DFT results

When an O atom (bonded to 1 In and 2 Ga; 3.01 Å from the defect) at an O vacancy (charge +2; the missing O was bonded to 1 In, 1 Ga and 1 Zn; nearest metals Ga at 2.0 Å, Zn at 2.1 Å, In at 2.3 Å, Ga at 2.6 Å and Ga at 3.3 Å) in amorphous InGaZnO4 of low density (5.53 g/cm³) is calculated with DFT (r2SCAN) (remark: such values missed their lab check; a learned potential made the glass; includes a lasting rearrangement of the glass), the quadrupole coupling C_Q of ¹⁷O is 6.10 MHz and the field-gradient asymmetry η is 0.23.